Simulation summary

Formula; System; Method; Remark; Result
otherwise unpassivated Si(001)-(2×1); "reaction GeCl3* → GeCl2* + Cl* (decomposition of an adsorbed fragment; the group's Cl moves to a surface Si atom that is two bonds from its site, and its Ge atom bonds to a surface Si atom that is two bonds from its site) at the two atoms of one dimer (Si-GeCl3 and Si-Cl), 2.36 nm² simulation cell"; rev-vdW-DF2//r2SCAN+rVV10; "not checked against measurements; the path was followed in a higher electronic state; the surface rearranged as it relaxed"; reaction energy (negative = exothermic) -0.83 eV
clean a-Al2O3; ligand transfer O* + MoF6 → O-MoF5* + F*, which hands F to a top Al atom (originally bonded to 3 O), in-plane supercell area: 1.11 nm2; HSE06-D3(BJ)//r2SCAN+rVV10; "not checked against measurements; a halogen has also taken the site of a surface O; one patch of a glass that a learned potential made"; ΔE_rxn (separated reactants → product, most favourable site found) -2.78 eV
fluorinated bixbyite Y2O3(111) with 3.1 F/nm²; ligand transfer F* + TiCl4 → Cl* + TiFCl3, which hands Cl to a top Y atom (originally bonded to 3 O and 3 F), in-plane supercell area: 1.94 nm2; RPBE//r2SCAN+rVV10; "not checked against measurements; the ligand ends on another atom"; ΔE (separated reactants → separated products) -0.44 eV
hydroxylated monoclinic ZrO2(001), with 7.5 bridging OH per nm²; etch step *Zr + *OH + HF(g) + NH3(g) → *Zr-F + H2O(g) + NH3(g) (HF turning OH into H2O, with NH3 as the proton's relay), 1.07 nm² cell; rev-vdW-DF2//r2SCAN+rVV10; "not checked against measurements; other bonds change too"; reaction energy ΔE at the most favourable site found (isolated reactants to isolated products) -0.46 eV
H2* ⟶ 2 H* on Ni2Al3(10-11) with Al termination; -; r2SCAN+rVV10//rev-vdW-DF2; not checked against measurements; reaction energy E_rxn, non-interacting separate adsorbates -0.92 eV
CH2CCHNCH2(ads) → CH2CCHNCH(ads) + H(ads) on Al/Cu-terminated θ-CuAl2(101); -; RPBE//rev-vdW-DF2; not checked against measurements; reaction energy E_rxn, non-interacting separate adsorbates 0.49 eV
β-Si3N4(0001) surface with 6.0 NH2/nm² and 6.0 NH/nm²; "reaction N-Al(NH2)(OiPr)* + NH3 → N-Al(NH2)2* + iPrOH (co-reactant's ligand exchange; following N-H* + AlMe2(OiPr) → N-AlMe(OiPr)* + CH4 and then N-AlMe(OiPr)* + NH3 → N-Al(NH2)(OiPr)* + CH4; the grafted Al is bonded to one N and two NH2 of the surface), computational cell spanning 1.50 nm^2"; RPBE//r2SCAN+rVV10; not checked against measurements; "reaction energy with reactants and products at infinite separation 0.31 eV; ΔE_rxn (separated reactants → separated products, best site found) 0.27 eV; ΔE (separated reactants → adsorbed products, before desorption) 0.22 eV; gaseous product desorption energy 0.10 eV"
fluorinated bixbyite In2O3(111) with 3.4 F/nm²; ligand transfer F* + SiBr4 → Br* + SiFBr3, which hands Br to a top In atom (originally bonded to 3 O and 3 F), in-plane supercell area: 1.78 nm2; RPBE//r2SCAN+rVV10; not checked against measurements; "ΔE (separated reactants → separated products) -0.77 eV; reaction energy before product desorption, relative to the separated reactants -0.38 eV; E_des of the gaseous product -0.39 eV"